Calculated properties

r2SCAN gives cubic ytterbium dihydride a mean Bader basin volume (Yb) of 16.1 Å³ and a mean Bader basin volume (H) of 9.7 Å³. r2SCAN predicts that KCmO2 (space group No. 166) has a mean Bader basin volume (K) of 19.2 Å³, a mean Bader basin volume (Cm) of 17.9 Å³ and a mean Bader basin volume (O) of 16.0 Å³. r2SCAN gives Sc3Cu2Zn4 (space group C2/m) a mean Bader basin volume (Sc) of 11.6 Å³, a mean Bader basin volume (Cu) of 18.9 Å³ and a mean Bader basin volume (Zn) of 18.9 Å³. r2SCAN gives Zn11FeLa (space group No. 12) a mean Bader basin volume (La) of 21.7 Å³, a mean Bader basin volume (Fe) of 13.7 Å³ and a mean Bader basin volume (Zn) of 15.2 Å³. r2SCAN+U gives FeMgF4 (space group No. 65) a mean Bader basin volume (Mg) of 4.6 Å³, a mean Bader basin volume (Fe) of 9.5 Å³ and a mean Bader basin volume (F) of 13.8 Å³. r2SCAN gives Zn3Al5 (space group P4/mmm) a mean Bader basin volume (Zn) of 15.4 Å³ and a mean Bader basin volume (Al) of 15.4 Å³. r2SCAN+U+rVV10 predicts that Mo2WBr12 (space group No. 162) has a mean Bader basin volume (W) of 12.5 Å³, a mean Bader basin volume (Mo) of 15.1 Å³ and a mean Bader basin volume (Br) of 33.1 Å³. r2SCAN gives Y4W2Al3C3 (space group C2/c) a mean Bader basin volume (Y) of 15.1 Å³, a mean Bader basin volume (W) of 18.9 Å³, a mean Bader basin volume (Al) of 23.5 Å³ and a mean Bader basin volume (C) of 14.3 Å³. r2SCAN gives YB2C (space group No. 55) a mean Bader basin volume (Y) of 13.4 Å³, a mean Bader basin volume (B) of 7.7 Å³ and a mean Bader basin volume (C) of 14.2 Å³. r2SCAN+U predicts that Mn5SO12H8 (space group No. 2) has a mean Bader basin volume (Mn) of 10.4 Å³, a mean Bader basin volume (H) of 2.5 Å³, a mean Bader basin volume (S) of 3.6 Å³ and a mean Bader basin volume (O) of 15.2 Å³. r2SCAN predicts that germanium dioxide (space group No. 40) has a mean Bader basin volume (Ge) of 7.9 Å³ and a mean Bader basin volume (O) of 18.7 Å³. r2SCAN gives In3IrRhZr3 (space group No. 174) a mean Bader basin volume (Zr) of 14.5 Å³, a mean Bader basin volume (Rh) of 22.4 Å³, a mean Bader basin volume (Ir) of 24.4 Å³ and a mean Bader basin volume (In) of 23.5 Å³. r2SCAN gives K3Cm(PO4)2 (space group No. 11) a mean Bader basin volume (K) of 18.1 Å³, a mean Bader basin volume (Cm) of 16.8 Å³, a mean Bader basin volume (P) of 2.8 Å³ and a mean Bader basin volume (O) of 15.4 Å³. r2SCAN+rVV10 gives BiLiCs2Br6 (space group No. 225) a mean Bader basin volume (Cs) of 39.6 Å³, a mean Bader basin volume (Li) of 3.9 Å³, a mean Bader basin volume (Bi) of 21.0 Å³ and a mean Bader basin volume (Br) of 39.2 Å³. r2SCAN+rVV10 gives La2CaBaSe4 (space group No. 10) a mean Bader basin volume (Ba) of 26.4 Å³, a mean Bader basin volume (Ca) of 14.9 Å³, a mean Bader basin volume (La) of 23.9 Å³ and a mean Bader basin volume (Se) of 36.4 Å³. r2SCAN+rVV10 predicts that CsRbPbSe2 (space group C2/m) has a mean Bader basin volume (Cs) of 40.9 Å³, a mean Bader basin volume (Rb) of 30.4 Å³, a mean Bader basin volume (Pb) of 35.1 Å³ and a mean Bader basin volume (Se) of 45.5 Å³.